Computed values

Crystal & Symmetry & Case & Method & Remark & Result \\
\hline
Hf2TiVO8 & Pm & neutral O vacancy (site 6 of 8), 24-atom cell & r2SCAN & - & total spin magnetic moment of the cell 2 μB; largest single-site spin moment (m$_{max}$) 0.740 μB \\
CrOCl & - & Sn substituting for Cr in a sheet, 1 in 8 & PBEsol & - & total spin magnetic moment of the cell 20 μB; largest single-site spin moment (m$_{max}$) 2.341 μB \\
alpha-quartz SiO$_{2}$ & P3$_{2}$21 & N$_\text{O}$ center, doped with 5.56% nitrogen & PBEsol & - & total spin magnetic moment of the cell 1 μB \\
Sn$_{3}$Ge$_{2}$SiN$_{8}$ & Imm2 & Bi$_\text{Ge}$ center, 1 in every 4 substituted & PBEsol & doubtful & total spin magnetic moment of the cell 0.128 μB; largest single-site spin moment (m$_{max}$) 0.023 μB \\
Sc$_{2}$Ge$_{2}$Te$_{5}$ & P$\bar{3}$m1 & neutral Te$_\text{Ge}$ center, 36 atoms/cell & LDA & doubtful: the moment doesn't fit the electron count, so bands are partly filled on this k-mesh & total spin magnetic moment of the cell 1.357 μB; largest single-site spin moment (m$_{max}$) 0.450 μB \\
ordered K$_{0.8}$Na$_{0.2}$Cl & R$\bar{3}$m & Te$_\text{Cl}$ center (site 2 of 3), 1 in every 15 substituted & PBE & - & total spin magnetic moment of the cell 1 μB; largest single-site spin moment (m$_{max}$) 0.432 μB \\
Na₂TiMoO₆ & No. 146 & bismuth replacing titanium (Bi_Ti), 1 in every 4 substituted & PBEsol & doubtful & total spin magnetic moment of the cell 0.409 μB; largest single-site spin moment (m$_{max}$) 0.040 μB \\
Sn4S5Se3 & P3m1 & Ta substituting for Sn (site 2 of 4), 25% Ta & PBE & doubtful & total spin magnetic moment of the cell 0.469 μB; largest single-site spin moment (m$_{max}$) 0.286 μB \\
Pb2HfTiO6 & I4mm & Bi substituting for Pb, 12.5% Bi & r2SCAN+rVV10 & doubtful: the moment doesn't fit the electron count, so bands are partly filled on this k-mesh & total spin magnetic moment of the cell 0.719 μB; largest single-site spin moment (m$_{max}$) 0.216 μB \\
Sc2O3 & R-3c & neutral Sc interstitial, 40-atom cell & PBE & doubtful & total spin magnetic moment of the cell 0.346 μB; largest single-site spin moment (m$_{max}$) 0.033 μB \\
scandium indium gallium nitride Sc$_{2}$In$_{2}$GaN$_{5}$ & Cm & neutral N$_\text{i}$ center, 30 atoms/cell & PBEsol & - & total spin magnetic moment of the cell 1 μB; largest single-site spin moment (m$_{max}$) 0.157 μB \\
W$_{3}$MoSSe$_{7}$ & P3m1 & neutral V$_\text{W}$ center (site 1 of 3), 36 atoms/cell & PBE+D3(BJ) & doubtful & total spin magnetic moment of the cell 0.440 μB; largest single-site spin moment (m$_{max}$) 0.048 μB \\
scheelite-type PbWO4 & I41/a & N substituting for O, 1 in 16 & r2SCAN+rVV10 & - & total spin magnetic moment of the cell 0.961 μB; largest single-site spin moment (m$_{max}$) 0.304 μB \\
gallium aluminum phosphide GaAl$_{2}$P$_{3}$ & P3m1 & Si$_\text{P}$ center (next to 1 Al and 3 Ga), doped with 16.7% silicon & PBEsol & doubtful & total spin magnetic moment of the cell 0.273 μB; largest single-site spin moment (m$_{max}$) 0.070 μB \\
W2SSe2Te & P3m1 & Br substituting for Se (site 3 of 4), 25% Br & rev-vdW-DF2 & doubtful & total spin magnetic moment of the cell 0.283 μB; largest single-site spin moment (m$_{max}$) 0.187 μB \\
Mg3ZnO4 & R-3m & neutral Mg vacancy (site 1 of 2), 32-atom cell & WC & doubtful: the moment doesn't fit the electron count, so bands are partly filled on this k-mesh & total spin magnetic moment of the cell 1.26 μB; largest single-site spin moment (m$_{max}$) 0.277 μB \\
Cd2Cl3Br & P3m1 & Se substituting for Br, 1 in 4 & r2SCANh+D4 & doubtful & total spin magnetic moment of the cell 1 μB; largest single-site spin moment (m$_{max}$) 0.495 μB \\
SiGe & P3m1 & neutral Si vacancy (site 1 of 6), 48-atom cell & PBE & doubtful & total spin magnetic moment of the cell 0.318 μB; largest single-site spin moment (m$_{max}$) 0.038 μB \\
wurtzite InN & - & C$_\text{N}$ center, doped with 25% carbon & r2SCAN & doubtful & total spin magnetic moment of the cell 0.330 μB; largest single-site spin moment (m$_{max}$) 0.104 μB \\
hexagonal perovskite RbNiCl$_{3}$ & - & neutral V$_\text{Rb}$ center, 30 atoms/cell & PBEsol & - & total spin magnetic moment of the cell 11 μB; largest single-site spin moment (m$_{max}$) 1.301 μB \\
strontium magnesium tungsten oxide Sr$_{2}$MgWO$_{6}$ & I4/m & neutral W$_\text{Mg}$ center, 40 atoms/cell & r2SCAN & doubtful & total spin magnetic moment of the cell 2 μB; largest single-site spin moment (m$_{max}$) 0.680 μB \\
Li$_{2}$ZrTeO$_{6}$ & R3 & neutral V$_\text{Li}$ center (site 1 of 2), 40 atoms/cell & PBE & - & total spin magnetic moment of the cell 1 μB; largest single-site spin moment (m$_{max}$) 0.099 μB \\
Ti3VO8 & Pm & N substituting for O (site 3 of 8), 1 in 16 & PBE+U & - & total spin magnetic moment of the cell 1 μB; largest single-site spin moment (m$_{max}$) 0.995 μB \\
hexagonal GaN & - & neutral N$_\text{i}$ center, 36 atoms/cell & PBE & - & total spin magnetic moment of the cell 1 μB; largest single-site spin moment (m$_{max}$) 0.288 μB \\
strontium bromide SrBr$_{2}$ & Pnma & neutral Br$_\text{Sr}$ center, 24 atoms/cell & PBE & - & total spin magnetic moment of the cell 1 μB; largest single-site spin moment (m$_{max}$) 0.241 μB \\
α-BeCl$_{2}$ & Ibam & Se$_\text{Cl}$ center, doped with 25% selenium & r2SCAN+D3(BJ) & - & total spin magnetic moment of the cell 1 μB; largest single-site spin moment (m$_{max}$) 0.534 μB \\
lutetium gallium oxide Lu$_{3}$GaO$_{6}$ & R$\bar{3}$ & neutral V$_\text{Ga}$ center (site 2 of 2), 40 atoms/cell & revPBE+D3(BJ) & - & total spin magnetic moment of the cell 3 μB; largest single-site spin moment (m$_{max}$) 0.295 μB \\
titanium platinum silicide TiPtSi & I$\bar{4}$m2 & Ta$_\text{Ti}$ center, doped with 6.25% tantalum, biaxially strained by -0.8% in the ordered crystal's own (001) plane & PBE & doubtful: the moment doesn't fit the electron count, so bands are partly filled on this k-mesh & total spin magnetic moment of the cell 0.770 μB; largest single-site spin moment (m$_{max}$) 0.048 μB \\
W3MoSe8 & Pmm2 & neutral W vacancy (site 3 of 3), 24-atom cell & vdW-DF-C09 & doubtful & total spin magnetic moment of the cell 0.137 μB; largest single-site spin moment (m$_{max}$) 0.024 μB \\
GaP & P3m1 & Si substituting for P, 1 in 18 & PBE & doubtful & total spin magnetic moment of the cell 0.180 μB; largest single-site spin moment (m$_{max}$) 0.018 μB \\
gallium aluminum oxide GaAlO$_{3}$ & R32 & N$_\text{O}$ center (site 2 of 2), doped with 16.7% nitrogen & mBJ & - & total spin magnetic moment of the cell 1 μB; largest single-site spin moment (m$_{max}$) 0.594 μB \\
InAlN2 & I-42d & neutral Al vacancy, 32-atom cell & mBJ & - & total spin magnetic moment of the cell 3 μB; largest single-site spin moment (m$_{max}$) 0.536 μB \\